{"formula": "amorphous InGaZnO4 of low density (5.24 g/cm³)", "case": "O atom (bonded to 1 In and 2 Ga at 1.88 to 2.23 Å), defect-free, quenched sample 1", "xc": "r²SCAN", "remark": "such values missed their lab check; a learned potential made the glass", "¹⁷O quadrupolar coupling constant C_Q [MHz]": 4.60, "electric-field-gradient (EFG) asymmetry η": 0.63}